Formula  Case  Method  Remark  Result
slab model of the orthorhombic Pca21 HfO2 (101) surface (free-standing, 8 cation layers)  polar axis along c, 3 NH3 adsorbed on each surface per 36 Å² cell  LDA on r2SCAN+rVV10 geometries  not checked against measurements  energy of the crystal that it was cut from relative to the bulk monoclinic (P21/c) phase 48.6 meV per cation
slab model of the orthorhombic Pca21 ZrO2 (101) surface (free-standing, 8 cation layers)  polar along c, F⁻ addition (positive face) paired with O-to-F exchange (negative face), 2 of each per cell, in-plane area 37 Å²  PBEsol on r2SCAN+rVV10 geometries  not checked against measurements  energy of the crystal that it was cut from relative to the bulk monoclinic (P21/c) phase 52.3 meV per cation; vacuum level at the polarization's positive face minus that at its negative face 1.67 eV
a free-standing (001) film of 6 cation layers cut from polar orthorhombic (Pca21) Hf0.5Zr0.5O2  polar axis c, Hf and Zr in alternate planes, with 1 NH3 taken up on each face per 26 Å² cell, faces named by its polarization as cut  one-shot HSE06 on r2SCAN+rVV10 orbitals and geometries  not checked against measurements  energy of the crystal that it was cut from relative to the bulk monoclinic (P21/c) phase 66.7 meV per cation